Calculated properties

* Ba4Bi2PN [#38]: PET-MAD-S 1.6 (machine-learned potential) formation enthalpy -0.82 eV atom⁻¹
* AuNiSn2 [#162]: GGA-PBE formation enthalpy -0.09 eV atom⁻¹
* Pb4S2SeTe [#6]: r²SCAN (remark: doubtful: it includes the strain energy of another functional's geometry) formation enthalpy -0.61 eV atom⁻¹
* La2CoSnO6 [Fm-3m]: r²SCAN (remark: doubtful: it includes the strain energy of another functional's geometry) formation enthalpy -2.55 eV atom⁻¹
* strontium zirconate [#160]: PW91 (remark: doubtful: it includes the strain energy of another functional's geometry) formation enthalpy -3.37 eV atom⁻¹ [expt.: SrZrO3 (Pnma): formation enthalpy = -1767.3 kJ/mol (298 K)]
* GdIr4B4 [#86]: PBE+U formation enthalpy -0.55 eV atom⁻¹
* Co3SeSn2S [#160]: GGA-PBEsol formation enthalpy -0.37 eV atom⁻¹
* InAlO3 [#155]: LDA formation enthalpy -2.62 eV atom⁻¹
* Cd7S4Se3 [#160]: LAK (remark: doubtful: it includes the strain energy of another functional's geometry) formation enthalpy -0.88 eV atom⁻¹
* WCS [#12]: LDA (remark: doubtful: it includes the strain energy of another functional's geometry) formation enthalpy 0.12 eV atom⁻¹
* sodium metaborate [#14]: SevenNet-0 (machine-learned potential) formation enthalpy -2.28 eV atom⁻¹ [expt.: NaBO2 (R-3c): formation enthalpy = -977 kJ/mol (298 K)]
* AuMnSb [#119]: GGA-PBE formation enthalpy 0.02 eV atom⁻¹
* CrFeAs2 [P-3m1]: LDA (remark: doubtful: it includes the strain energy of another functional's geometry) formation enthalpy -0.05 eV atom⁻¹
* SrTiO3 [P4mm]: MACE-MPA-0+D3(BJ) (machine-learned potential) formation enthalpy -3.39 eV atom⁻¹ [expt.: SrTiO3 (cubic, Pm-3m): formation enthalpy = -1684 kJ/mol]
* RbLiTaNbO6 [#160]: MACE-MPA-0+D3(BJ) (machine-learned potential) formation enthalpy -2.67 eV atom⁻¹
* In4PAs2Sb [#25]: r²SCAN (remark: doubtful: it includes the strain energy of another functional's geometry) formation enthalpy -0.32 eV atom⁻¹
* TiW2 [Fmmm]: revPBE (remark: doubtful: it includes the strain energy of another functional's geometry) formation enthalpy 0.01 eV atom⁻¹
* lanthanum tantalate [#13]: LDA (remark: doubtful: it includes the strain energy of another functional's geometry) formation enthalpy -3.56 eV atom⁻¹
* AlB2N2P [P-6m2]: PBE+D3(BJ) (remark: doubtful) formation enthalpy -0.14 eV atom⁻¹
* theta-Al2Cu [I4/mcm]: MACE-MPA-0 (machine-learned potential) formation enthalpy -0.15 eV atom⁻¹ [expt.: formation enthalpy = -40.2 kJ/mol (θ)]
* NiCuAl2 [#123]: r²SCAN (remark: doubtful: it includes the strain energy of another functional's geometry) formation enthalpy -0.48 eV atom⁻¹
* AuBiSe2 [P3m1]: SCAN (remark: doubtful: it includes the strain energy of another functional's geometry) formation enthalpy 0.04 eV atom⁻¹
* Sb8Te3Se9 [#6]: r2SCAN+D4 (remark: doubtful: it includes the strain energy of another functional's geometry) formation enthalpy -0.22 eV atom⁻¹
* WLi [#51]: SevenNet-l3i5 (machine-learned potential) formation enthalpy 0.62 eV atom⁻¹